crystal & symmetry & system & functional & remark & result \\
\hline
TiRhCu4 & F-43m, #216 & neutral Ti-on-Rh antisite (TiRh), 24-site supercell & DFT (r2SCAN) & - & average outward displacement of the defect's nearest neighbors 0.017 Å; maximum host-atom displacement 0.139 Å \\
AlB2-type hafnium diboride (11-20) & P6/mmm, #191 & film thickness 10.9 Å & DFT (r2SCAN) & - & N(E) within ~0.2 eV of E_F 0.392 states/eV per atom \\
CaBiO3 & P21/c & - & HISS & - & calculated band gap 2.10 eV \\
SrMg4Ga2 & Cmmm & - & DFT-PBEsol & - & frequency of the lowest Γ-point optical mode (negative values denote imaginary frequencies) 85.32 1/cm \\
TiPd3 (100) & I4/mmm, #139 & film thickness 3.9 Å & hybrid DFT (HSE06) & doubtful: it includes the strain energy of another functional's geometry & surface energy 1.79 J/m2 \\
L12 TiRh3 & - & Bi substituting for Ti (BiTi), 1 of 8 replaced & PET-OMat-S (machine-learned potential) & - & substitution energy E_sub 2.82 eV \\
L21 TiCo2Al & - & Mo substituting for Ti (MoTi), 1 of 8 replaced & DFT (r2SCAN) & - & N(E) within ~0.4 eV of E_F 0.344 states/eV per atom; spin polarization around the Fermi energy 87.27 %; total spin magnetic moment of the cell 10 μB; maximum local spin moment 0.976 μB \\
HfZrTiNi4As4 & Pm & - & r2SCAN+SOC & doubtful: the average over energy may be far from the value at the Fermi level itself, and can even change the other way & N(E) within ~0.4 eV of E_F 0.372 states/eV per atom \\
MnBiSe2I & C2/m & Sb substituting for Bi, 1 in 6 & TPSSh & not the ground state & calculated largest spacing between adjacent energy levels near the Fermi level 1.737 eV; calculated HOMO-LUMO energy gap ΔE_HL 1.737 eV; total spin magnetic moment of the cell 30 μB; maximum local spin moment 4.513 μB \\
Sr2SbBr & - & (001) slab, thickness ≈ 10 Å, indexed as {100} in the underlying cubic cell, Bi substituted for the outermost Sb & DFT (r2SCAN) & - & calculated E_g (direct) 1.334 eV \\
NbRh5 & - & (100) slab, thickness ~8 Å, Mo replacing the outermost Nb atoms & rMS-RPBEl & - & work function Φ 4.73 eV \\
Cu2CdSnS3Se & Cm, #8 & Al substituting for Sn (AlSn), 1 of 4 replaced & OFR2 & doubtful: it includes the strain energy of another functional's geometry & substitution energy E_sub -1.54 eV \\
RhCo (001) & P2/m, #10 & film thickness 12.6 Å & DFT (r2SCAN) & doubtful & work function Φ 5.00 eV \\
Sc6NiGa2 & P-62m & neutral Sc vacancy (14-fold site), 27-atom cell & r2SCAN+rVV10 & - & N(E) within ~0.4 eV of E_F 0.828 states/eV per atom; spin polarization around the Fermi energy 27.79 %; maximum local spin moment 0.379 μB \\
TiMo2Mn & F-43m, #216 & - & DFT-PBEsol & - & N(E) within ~0.4 eV of E_F 0.706 states/eV per atom \\
Mg3Zn4O7 & Imm2, #44 & neutral vacancy on the Zn sublattice (VZn) (site 2 of 2), 28-site supercell & DFT (LDA) & - & total spin magnetic moment of the cell 1.999 μB; maximum local spin moment 0.331 μB \\